[MACE-MPA-0 (machine-learned potential)] VTi₄CN₄ (space group R3m), -1% uniaxial strain along [0001]: energy relative to the unstrained cell = 1.044 meV/atom, uniaxial stress, positive in tension = -3.514 GPa
[PET-OMat-S (machine-learned potential)] ZnMgO₂ (space group Pm), +0.5% biaxial strain in the (001) plane: energy relative to the unstrained cell = 0.507 meV/atom, mean in-plane stress, positive in tension = 1.636 GPa
[EAM (force field)] AlMo₆Ti (space group Pm3̄), +3% uniaxial strain along [111], other dimensions held: energy relative to the unstrained cell = 14.96 meV/atom, uniaxial stress, positive in tension = 9.586 GPa
[CHGNet 0.3.0 (machine-learned potential)] BeZrSi (space group P6₃/mmc), +0.75% biaxial strain in the (10-10) plane: energy relative to the unstrained cell = 0.765 meV/atom, mean in-plane stress, positive in tension = 1.193 GPa
[DFT (PBEsol)] ZnSiO₃ (space group C2/m), -2.25% uniaxial strain along [010], other dimensions held: energy relative to the unstrained cell = 6.093 meV/atom, uniaxial stress, positive in tension = -8.678 GPa
[DFT (PBE)] cubic TiSrO₃ (space group Pm3̄m), +1.6% uniaxial strain along [110], other dimensions held: energy relative to the unstrained cell = 2.945 meV/atom, uniaxial stress, positive in tension = 4.815 GPa
[PBE+D3(BJ)] HfSSe (space group P3m1), +2% uniaxial strain along [11-20]: energy relative to the unstrained cell = 3.063 meV/atom, uniaxial stress, positive in tension = 2.356 GPa
[MACE-MPA-0 (machine-learned potential)] AlTa₃C₂ (space group P6₃/mmc), +3.6% biaxial strain in the (0001) plane, other dimensions held: energy relative to the unstrained cell = 55.55 meV/atom, mean in-plane stress, positive in tension = 16.88 GPa
[PET-OMat-S (machine-learned potential)] AlCuAsCl (space group R3m), +1.2% biaxial strain in the (0001) plane: energy relative to the unstrained cell = 2.228 meV/atom, mean in-plane stress, positive in tension = 1.293 GPa
[MEAM (force field)] rock-salt TiN (space group Fm3̄m), +3% biaxial strain in the (001) plane, other dimensions held: energy relative to the unstrained cell = 39.19 meV/atom, mean in-plane stress, positive in tension = 20.21 GPa
[GFN1-xTB (tight binding)] Al₂Ga₃PAs₄ (space group R3m), +2% uniaxial strain along [0001]: energy relative to the unstrained cell = 2.769 meV/atom, uniaxial stress, positive in tension = 1.939 GPa
[DFT (PBEsol)] Ti₂ZrBa₃O₉ (space group Pmm2), -1% uniaxial strain along [001]: energy relative to the unstrained cell = 0.805 meV/atom, uniaxial stress, positive in tension = -1.699 GPa
[DFT (PBE)] HgCd₃Se₂Te₂ (space group Pmm2), -2% biaxial strain in the (001) plane: energy relative to the unstrained cell = 3.295 meV/atom, mean in-plane stress, positive in tension = -0.804 GPa
[PET-OMAD-S (machine-learned potential)] PbInNb₆ (space group Pm3̄), +3% biaxial strain in the (001) plane: energy relative to the unstrained cell = 21.54 meV/atom, mean in-plane stress, positive in tension = 5.998 GPa
[PET-OMat-S (machine-learned potential)] TiSiC₂ (space group P3m1), -1% biaxial strain in the (0001) plane: energy relative to the unstrained cell = 2.670 meV/atom, mean in-plane stress, positive in tension = -3.589 GPa
[DFT-LDA] SnSiO₄ (space group Pc), -1% biaxial strain in the (001) plane: energy relative to the unstrained cell = 0.940 meV/atom, mean in-plane stress, positive in tension = -0.629 GPa
[rigid-ion Morse (force field)] GeSi2O6 (space group C222), -1% biaxial strain in the (001) plane: energy relative to the unstrained cell = 1.224 meV/atom, mean in-plane stress, positive in tension = -1.324 GPa
[DFT (PBEsol)] AuAgF₄ (space group I4/mcm), -1% biaxial strain in the (001) plane: energy relative to the unstrained cell = 0.807 meV/atom, mean in-plane stress, positive in tension = -0.572 GPa
[DFT (PBE)] WSe₂, 2D sheet, +2.4% biaxial strain in its plane: energy relative to the unstrained cell = 15.73 meV/atom, mean in-plane stress, positive in tension = 3.164 N/m
[SevenNet-l3i5 (machine-learned potential)] α-SnCN2H5I3 (space group Amm2), +3% uniaxial strain along [010], other dimensions held: energy relative to the unstrained cell = 0.704 meV/atom, uniaxial stress, positive in tension = 0.333 GPa
[PET-OMAD-S (machine-learned potential)] Al₆AsP₂Sb₃ (space group Cm), +1.6% uniaxial strain along [001]: energy relative to the unstrained cell = 1.710 meV/atom, uniaxial stress, positive in tension = 1.373 GPa
[MACE-MPA-0 (machine-learned potential)] NbTaLi₂O₆ (space group R3̄), +1.2% biaxial strain in the (0001) plane: energy relative to the unstrained cell = 2.420 meV/atom, mean in-plane stress, positive in tension = 2.881 GPa
[DFT (PBEsol)] Na6AsPSe8 (space group P-4), +1.5% biaxial strain in the (001) plane, other dimensions held: energy relative to the unstrained cell = 1.344 meV/atom, mean in-plane stress, positive in tension = 0.749 GPa
[DFT-LDA] monoclinic ZrO₂, +2% uniaxial strain along [001], other dimensions held: energy relative to the unstrained cell = 3.035 meV/atom, uniaxial stress, positive in tension = 5.064 GPa